{"compound": "amorphous InGaZnO4 generated with a cooling rate of 3 K/ps", "system": "O atom (bonded to 2 Ga and 2 Zn at 1.89 to 2.30 Å), defect-free, quenched sample 5", "method": "r²SCAN with semicore states", "remark": "such values missed their lab check; a learned potential made the glass", "NQCC C_Q for ¹⁷O [MHz]": 3.42}